First-principles data

Q: What does PBEsol+DMFT give for Ga substituting for Co in D019 WCo3 (P63/mmc) (5.56% Ga)?
A: The largest screened d-shell local moment in the paramagnetic phase is 0.214 μ_B and the largest instantaneous d-electron local moment is 1.459 μ_B.

Task: estimate the r2SCAN result for the point defect Ge$_{Sn}^{0}$ in trigonal SnGeSi$_6$ (P3m1) (32-atom supercell).
Answer: average outward displacement of the defect's nearest neighbors -0.122 Å and maximum atomic displacement in the host lattice 0.147 Å